1. second transition state in the aqueous cleavage of the Si-H bond of SiH(SiH3)2-H (a cluster model of silicon) by F⁻, 4 further explicit waters, etchant at 1 mol/L, associative path; at this point: Si-H breaks and H transfer: ωB97M-V/SMD//B3LYP-D4 WBI(Si–H_leaving) 0.16, partial charge on the central Si from IAO population analysis 0.67 e, leaving-hydrogen IAO charge -0.23 e
2. [Zn(C$_6$H$_4$O$_2$)$_2$]²⁻ in aqueous solution, distorted tetrahedral, singlet, ligand bound by 4 phenolic O; ligand, in any protonation state: catecholate: ωB97M-V/SMD//B3LYP-D4 with no outer waters Wiberg bond order from Zn to the ligand's phenolic O 0.17
3. the gas-phase dissociative ionization e⁻ + InOF → InO + F⁺ + 2 e⁻: B2GP-PLYP-D3(BJ)//ωB97X-D3(BJ) (remark: not checked against measurements) thermochemical threshold at 0 K 21.42 eV
4. gaseous Co(allyl)(CO)3, name: (allyl)tricarbonylcobalt: ωB97M-V//ωB97X-D3(BJ) (remark: not checked against measurements; spin-contaminated) vertical detachment energy (VDE) of the structurally rearranged anion 1.98 eV
5. H$_2$O* dissociation to OH* + H* at the (111) surface of molybdenum: r2SCAN+rVV10//rev-vdW-DF2 (remark: not checked against measurements) ΔE of reaction with adsorbates at infinite separation -1.20 eV
6. GaN, magnesium–fluorine complex (Mg$_{\mathrm{Ga}}$–F$_{\mathrm{i}}$), charge -2, atom: Mg with 1 F at 1.88 Å and 4 N at 2.05 to 2.14 Å, part of the defect: r2SCAN ΔSCF (remark: such values missed their lab check, which had only other elements; the frozen core may make Mg's shifts 10 to 20% too large) Mg 2p core-level binding energy shift relative to substitutional Mg on the Ga site in charge state -1 -0.29 eV, initial-state contribution to the Mg 2p core-level shift relative to substitutional Mg on the Ga site in charge state -1 -0.36 eV, final-state relaxation contribution to the Mg 2p BE shift (reference: Mg on the Ga sublattice at charge -1) 0.07 eV
7. zinc-blende GaP in F-43m, Sb on Ga's site: HSE (remark: a charge may not be stable) transition level ε(0/−) measured from the VBM 2.20 eV, transition level ε(0/−) measured down from the CBM 0.06 eV
8. a-InGaZnO$_4$ (cooling rate 3 K/ps), O atom (neighbours Ga at 1.85 Å (which has 4 O), In at 2.09 Å (6 O), In at 2.20 Å (6 O)), melt-quench model no. 4, without defects, 1 eV smearing, energy calibration from the experimental ZnO peak position: LAK with a full core hole on r2SCAN geometries (remark: not checked against measurements; a learned potential made the glass) O K-edge XANES peak height (absolute cross section, peak 1 of 4) 0.99 Mb, O K-edge XAS peak cross-section (peak 2 of 4) 0.78 Mb, absolute height of the 3rd of 4 oxygen K-edge absorption peaks 0.57 Mb, O K-edge absorption cross section at the 4th of 4 peaks 0.42 Mb